First-principles data

orthorhombic PtSi in Pnma, Cd substituting for Si, 1 in 16
functional: DFT (PBEsol)
mean density of states in a window of roughly ±0.4 eV centred on EF: 0.232 states/eV per atom

FePtNi6 in P-6m2
functional: DFT (PBEsol)
mean density of states in a window of roughly ±0.4 eV centred on EF: 1.232 states/eV per atom
spin polarization near the Fermi level: -57.74 %
largest on-site spin moment: 2.918 μB

Ir2Si3Ti3 in Cmcm, orthorhombic, ruthenium substitutional on iridium (Ru_Ir), sublattice concentration 1/12
functional: HSE06 hybrid DFT
mean density of states in a window of roughly ±0.4 eV centred on EF: 0.451 states/eV per atom

Al8NiRh3 in Pm-3m, cubic
functional: DFT (PBEsol)
mean density of states in a window of roughly ±0.4 eV centred on EF: 0.452 states/eV per atom
maximum phonon frequency at Γ (simulation cell): 343.7 1/cm
mixing energy relative to RhAl2 and NiAl2 in the Fm-3m structure: 6.139 meV/atom

La2N2Ni in I4/mmm, tetragonal, neutral antisite nickel on the nitrogen sublattice (Ni_N), 25-atom simulation cell
functional: r²SCAN+rVV10
mean density of states in a window of roughly ±0.4 eV centred on EF: 0.304 states/eV per atom

Ni7PtSn8 in P-3m1
functional: DFT (PBEsol)
mean density of states in a window of roughly ±0.4 eV centred on EF: 0.458 states/eV per atom
maximum phonon frequency at Γ (simulation cell): 269.4 1/cm
mixing energy relative to PtSn and NiSn in the P63/mmc structure: 0.989 meV/atom

L12 GeNi3, platinum substitutional on germanium (Pt_Ge), sublattice concentration 1/8
functional: HSEsol
mean density of states in a window of roughly ±0.4 eV centred on EF: 0.576 states/eV per atom

Cu2RuTa in I4/mmm, tetragonal
functional: HSE06 hybrid DFT
mean density of states in a window of roughly ±0.4 eV centred on EF: 0.288 states/eV per atom

C3Ta3W in R3m, rhombohedral, neutral tantalum vacancy (V_Ta) (site 2 of 3), 28-atom simulation cell
functional: HISS
mean density of states in a window of roughly ±0.4 eV centred on EF: 0.259 states/eV per atom

TiV7 in R-3m, rhombohedral
functional: r2SCAN meta-GGA
mean density of states in a window of roughly ±0.4 eV centred on EF: 1.597 states/eV per atom

Zr6GaSb2 in P-62m
functional: HISS
mean density of states in a window of roughly ±0.4 eV centred on EF: 0.291 states/eV per atom

Ba2Ga3Si in Fmmm, orthorhombic, neutral gallium vacancy (V_Ga) (site 1 of 2), 24-atom simulation cell
functional: r²SCAN+D4+SOC
mean density of states in a window of roughly ±0.4 eV centred on EF: 0.517 states/eV per atom